First-principles data

compound; symmetry; method; remark; net moment [μB/atom]; measured
Be3SeS2; P3m1; r2SCAN; -; 0.00; -
Ac2CuGa; Fm-3m; PBEsol; -; 0.00; -
iron oxide Fe2O3; R-3; r2SCAN; -; 1.00; Fe2O3 (γ (maghemite)): saturation moment per atom = 0.478 μB
Sm2CdGe2; P4/mbm; PBE; 4f moments left out; 0.00; -
Sr2FeO3Cl; P4/nmm; r2SCAN+U; -; 0.00; -
cubic perovskite PbMoO3; Pm-3m; r2SCAN; -; 0.00; -
nickel telluride Ni2Te3; R-3m; r2SCAN+rVV10; -; 0.00; -
palladium platinum sulfide PdPtS2; Pmmm; HSEsol; -; 0.00; -